Simulation summary

titanium silicide (TiSi2) [Fddd], freestanding 0.62-nm-thick (010)-oriented thin film, a the shortest and c the longest lattice parameter, 9-atomic-layer film, Si-terminated top and bottom by a cut 0.72 Å above the next Ti layer, F coverage of 4.9 atoms/nm² as an ordered layer on the top face, temperature 300 K, transport direction [100], partitioned by atomic-sphere projection by r²SCAN → G_layer/G_total (ballistic, layer 6 from the top, Si) 2.8 %, G_layer/G_total (ballistic, layer 7 from the top, Si) 2.1 %, G_layer/G_total (ballistic, layer 8 from the top, Ti) 30.5 %, G_layer/G_total (ballistic, layer 9 from the top, Si) 5.7 %
amorphous In-Ga oxide (In:Ga = 2:1), O atom (neighbours In at 2.19 Å (which has 6 O), In at 2.20 Å (5 O), In at 2.25 Å (6 O), In at 2.30 Å (6 O); 2.02 Å from the defect) at an O vacancy (charge +2; the missing O was bonded to 2 In and 2 Ga; nearest metals Ga at 2.3 Å, Ga at 2.3 Å, In at 2.4 Å, In at 2.4 Å and In at 3.6 Å) by HSE06 ΔSCF on r2SCAN geometries (remark: not checked against measurements; a learned potential made the glass; without the cell's charged background, about 0.2 eV higher per unit of positive charge) → O 1s XPS binding energy shift vs. the mean over O atoms in the defect-free film 0.00 eV